Formula  Symmetry  Case  Theory  Remark  Result  measured
ZrSnS2Se2  P-3m1  -  vdW-DF-cx  -  direction-averaged hole mass mh (harmonic mean) 0.531 m_0  -
LaY5O9  Cm  (001) plane strained biaxially by +0.8%  PBE  doubtful  direction-averaged hole mass mh (harmonic mean) 4.405 m_0  -
ordered Ge0.5Si2.5N4  R-3m  -  PBE  doubtful  direction-averaged hole mass mh (harmonic mean) 0.986 m_0  -
MgZn5O6  Cm  -  vdW-DF-cx  -  direction-averaged hole mass mh (harmonic mean) 0.620 m_0  -
TaNbO5  Pm  -  GLLB-SC  doubtful  direction-averaged hole mass mh (harmonic mean) 2.309 m_0  -
titanium orthosilicate  Cmmm  -  RPBE  -  direction-averaged hole mass mh (harmonic mean) 2.016 m_0  -
B6N5P  Cm  (010) plane strained biaxially by +2%  GFN1-xTB (tight binding)  doubtful  direction-averaged hole mass mh (harmonic mean) 0.581 m_0  -
Cd4SSeTe2  P3m1  -  r2SCAN  -  direction-averaged hole mass mh (harmonic mean) 0.258 m_0  -
lutetium trifluoride  P-3c1  +3.6% [0001] uniaxial strain  PBEsol  doubtful  direction-averaged hole mass mh (harmonic mean) 3.106 m_0; strain energy Es 7.865 meV atom⁻¹  -
MgZnSn4O10  Amm2  -  PBEsol  doubtful  direction-averaged hole mass mh (harmonic mean) 1.594 m_0  -
Mo2SSe2Te  P3m1  -  rev-vdW-DF2  -  direction-averaged hole mass mh (harmonic mean) 1.011 m_0  -
bronze-phase titania  -  (001) plane strained biaxially by +3%  GFN1-xTB (tight binding)  doubtful  direction-averaged hole mass mh (harmonic mean) 2.629 m_0  unstrained TiO2 (anatase, I41/amd): hole mass = 0.8 m_e
InGa3Se3S  P3m1  -  LDA  -  direction-averaged hole mass mh (harmonic mean) 0.174 m_0  -
LaBiAl2O6  P4/nbm  -  PBEsol  -  direction-averaged hole mass mh (harmonic mean) 1.017 m_0  -
HfSnSeS3  -  nanosheet  PBE  doubtful: the gap is so narrow that the bands may be inverted  direction-averaged hole mass mh (harmonic mean) 0.422 m_0  -
double perovskite dicesium sodium yttrium hexachloride  -  -  PBEsol  doubtful  direction-averaged hole mass mh (harmonic mean) 1.736 m_0  -
PbZnTe2  P63mc  -  r²SCAN+rVV10  -  direction-averaged hole mass mh (harmonic mean) 0.676 m_0  -
ScInO3  R3c  -  PBE  -  direction-averaged hole mass mh (harmonic mean) 1.889 m_0  -
YSc2Ga2N5  R-3m  -  WC  -  direction-averaged hole mass mh (harmonic mean) 0.651 m_0  -
Ga3Al2P3As2  R3m  [0001], [1-100] shear strain component = +3%  PBEsol  -  direction-averaged hole mass mh (harmonic mean) 0.226 m_0; strain energy Es 2.375 meV atom⁻¹; shear stress σs 1.185 GPa  -
CDP  P21/m  [001], [010] shear strain component = +1.12%  PBEsol  doubtful  direction-averaged hole mass mh (harmonic mean) 5.418 m_0  -
ordered In0.75Al0.25N  Pm  +1.5% biaxial strain in (100), no Poisson relaxation  PBEsol  -  direction-averaged hole mass mh (harmonic mean) 0.139 m_0; strain energy Es 6.225 meV atom⁻¹; average of the two in-plane principal stresses (tension taken as positive) 4.975 GPa  -
magnesium zirconium trioxide  Pm-3m  -  TPSS  doubtful  direction-averaged hole mass mh (harmonic mean) 1.573 m_0  -
Cd2PbSe3  I-4m2  -  PBE+D3(BJ)  doubtful  direction-averaged hole mass mh (harmonic mean) 0.398 m_0  -
TiPb3O6  P4/mmm  -  LDA  doubtful  direction-averaged hole mass mh (harmonic mean) 1.561 m_0  -
YGaAl2N4  P3m1  -  PBEsol  -  direction-averaged hole mass mh (harmonic mean) 0.826 m_0  -
InAlO3  I4/mcm  -  LDA  doubtful  direction-averaged hole mass mh (harmonic mean) 2.367 m_0  -
GeSi11  P-4m2  -  WC  -  direction-averaged hole mass mh (harmonic mean) 0.207 m_0  -
KTlAl2F8  Cmmm  (001) plane strained biaxially by -1%  revPBE  doubtful  direction-averaged hole mass mh (harmonic mean) 1.528 m_0  -
Cd2SSe  R3m  +0.5% biaxial strain in the (0001) plane  PBE  -  direction-averaged hole mass mh (harmonic mean) 0.235 m_0; strain energy Es 0.222 meV atom⁻¹; average of the two in-plane principal stresses (tension taken as positive) 0.421 GPa  -
In2GaAlS6  P-6m2  at 1 gigapascals  PBE  -  direction-averaged hole mass mh (harmonic mean) 0.836 m_0  -
SnPtS2Se2  -  nanosheet, uniaxial strain εyy = +1%, y in-plane and ⊥ shortest lattice vector  rev-vdW-DF2  -  direction-averaged hole mass mh (harmonic mean) 0.423 m_0; strain energy Es 0.868 meV atom⁻¹; uniaxial stress (tension positive) 0.699 N/m  -